DFT results

crystal; space group; theory; average interband ε₂ between 800 and 2500 nm
TaGa2Al; I4/mmm; DFT-r2SCAN; 12